Calculated properties

formula  symmetry  functional  computed Eg^dir [eV]
Mo3WS8  #187  PBE+D3(BJ)  1.561